First-principles data

| compound | case | method | remark | transition level below conduction band (+1/0) [eV] | transition level below conduction band (0/-1) [eV] | transition level above valence band (+1/0) [eV] | transition level above valence band (0/-1) [eV] |
|---|---|---|---|---|---|---|---|
| O-site N dopant in low-density a-InGaZnO$_4$ (4.75 g/cc) | oxygen site, original nearest neighbors: Ga 1.81 Å, In 2.05 Å, In 2.21 Å | DFT-r2SCAN | a learned potential made the glass; not checked against measurements, and a related check on crystals missed; a single hole may be bound too weakly; one site in one model; may include the glass's own relaxation | 1.43 | 0.68 | 0.18 | 0.93 |